| crystal | space group | method | result |
|---|---|---|---|
| Hg2Zn3S3Te2 | R3m | PET-OMAD-S (machine-learned potential) | frequency of the lowest Γ-point optical mode (negative values denote imaginary frequencies) 20.76 cm-1 |
| VS$_2$ | R$\bar{3}$m, #166 | r2SCAN+D3(BJ) | net magnetic moment μ 0.3 μ_B/atom |
| NaYO$_2$ | P6$_3$/mmc, #194 | DFT-PBEsol | frequency of the lowest Γ-point optical mode (negative values denote imaginary frequencies) 37.21 cm-1; average high-frequency dielectric constant 3.623; direction-averaged n(0) 1.903; birefringence (n$_e$ − n$_o$) -0.232 |
| SrCaPd$_2$Au$_8$ | Imm2, #44 | DFT-PBEsol | average DOS within approximately ±0.4 eV of the Fermi level 0.278 states/eV per atom; G$_{VRH}$ 42.97 GPa; Hill-averaged Young's modulus 115.4 GPa; highest Γ-point phonon frequency of the simulation cell 208.8 cm-1; mixing energy relative to SrPdAu$_4$ and CaPdAu$_4$ in the P$\bar{6}$m2 structure -0.948 meV/atom; Poisson's ratio (Voigt–Reuss–Hill average) 0.343 |